According to DFT-r2SCAN, BaNi2Ge2 in I4/mmm has a formation energy of -0.49 eV per atom.

At the r2SCAN+rVV10 level, monoclinic TlAsO₂ in Cc, no. 9 shows a formation energy of -1.12 eV per atom.

According to DFT-r2SCAN, orthorhombic OsNdSi in Pnma, no. 62 has a formation energy of -0.60 eV per atom.

At the r2SCAN+rVV10 level, BaLa5In2 in P4/mmm shows a formation energy of -0.32 eV per atom.

According to vdW-DF-cx, rhombohedral LaHBr in R3̄m, no. 166 has a formation energy of -1.29 eV per atom.

According to DFT-r2SCAN, SrCa3O4 in C2/m has a formation energy of -3.13 eV per atom.

According to DFT-r2SCAN, hexagonal IrThP in P6₃/mmc, no. 194 has a formation energy of -1.38 eV per atom.

At the DFT-r2SCAN level, monoclinic CuLaTe₂ in P2₁/c, no. 14 shows a formation energy of -1.19 eV per atom.

According to DFT-r2SCAN, Gd3O4F in I-4m2 has a formation energy of -3.67 eV per atom.

At the r2SCAN+rVV10 level, orthorhombic RhTaTe₄ in Pmn2₁, no. 31 shows a formation energy of -0.47 eV per atom.

At the DFT-PBE level, Li3Ca3Zn2P2 in R3m shows a formation energy of -0.67 eV per atom.

At the r2SCAN+rVV10 level, hexagonal ZnTlCl₃ in P6₃/mmc, no. 194 shows a formation energy of -1.34 eV per atom.